First-principles data

Within r2SCAN meta-GGA, orthorhombic ZrTa₂B₄As₂ (space group Immm, #71) is found to have a magnetic moment per atom of 0.00 μB per atom.
beta-NaLiSO4 (space group P31c) was studied in r2SCAN meta-GGA, where its magnetic moment per atom equals 0.00 μB per atom.
cubic BaPtSi (space group P2₁3, #198) was studied in DFT (PBEsol), where its magnetic moment per atom equals 0.00 μB per atom.
tetragonal BeSe (space group P4₂/mnm, #136) was studied in HSE06 hybrid DFT, where its magnetic moment per atom equals 0.00 μB per atom.
Within HSE06 hybrid DFT, AgHg2GaSe4 (space group I-4) is found to have a magnetic moment per atom of 0.00 μB per atom.
orthorhombic Sb₂TeSe₂ (space group Pnma, #62) was studied in HSE06+D3, where its magnetic moment per atom equals 0.00 μB per atom.
monoclinic Cu₂ScO₄ (space group C2/c, #15) was studied in r²SCAN+U, where its magnetic moment per atom equals 0.00 μB per atom.
Within HSE06 hybrid DFT, GdLuGaAlO6 (space group I41/a) (remark: the magnetic order is undecided) is found to have a magnetic moment per atom of 0.00 μB per atom.
tetragonal Ir₂Ga₂Al (space group I4/mmm, #139) was studied in r2SCAN meta-GGA (remark: the magnetic order is undecided), where its magnetic moment per atom equals 0.16 μB per atom.
Within DFT (PBEsol), monoclinic Ba₅LaTh₂₅P₃₂ (space group P2/m, #10) is found to have a magnetic moment per atom of 0.00 μB per atom.
Within r²SCAN+rVV10, tetragonal La₅Re₂Si₂Sb₂O₃Br (space group P4/nmm, #129) (remark: the magnetic order is undecided) is found to have a magnetic moment per atom of 0.00 μB per atom.
HfV2O7 (space group Pa-3) was studied in r²SCAN+U, where its magnetic moment per atom equals 0.00 μB per atom.
orthorhombic CoIrN₄I₃ (space group Cmmm, #65) was studied in r2SCAN meta-GGA, where its magnetic moment per atom equals 0.00 μB per atom.
triclinic Li₈ZnBe₇O₁₂ (space group P1, #1) was studied in r2SCAN meta-GGA, where its magnetic moment per atom equals 0.00 μB per atom.
Within DFT (PBEsol), triclinic Cu₁₂AsSe₅ (space group P1, #1) is found to have a magnetic moment per atom of 0.00 μB per atom.
Within optB86b-vdW, rhombohedral Ba₂PtI₂ (space group R-3m, #166) is found to have a magnetic moment per atom of 0.00 μB per atom.
Within r²SCAN+rVV10, tetragonal HgZn₄SeS₄ (space group I-4, #82) is found to have a magnetic moment per atom of 0.00 μB per atom.
monoclinic NaZnHTe (space group P2₁/m, #11) was studied in r²SCAN+rVV10, where its magnetic moment per atom equals 0.00 μB per atom.
Within r²SCAN+U, trigonal Al₄Mo₂O₉ (space group P-3c1, #165) is found to have a magnetic moment per atom of 0.00 μB per atom.
Within r²SCAN+rVV10, Th3UC4 (space group P4/mmm) is found to have a magnetic moment per atom of 0.00 μB per atom.
Rb2Ag2HfTe4 (space group P42/mcm) was studied in r2SCAN meta-GGA, where its magnetic moment per atom equals 0.00 μB per atom.
Within r2SCAN meta-GGA, ZrVB4 (space group Pbam) (remark: the magnetic order is undecided) is found to have a magnetic moment per atom of 0.00 μB per atom.
trigonal Si (space group P-31m, #162) was studied in r2SCAN meta-GGA, where its magnetic moment per atom equals 0.00 μB per atom.
orthorhombic WSeS (space group Pnnm, #58) was studied in r²SCAN+rVV10, where its magnetic moment per atom equals 0.00 μB per atom.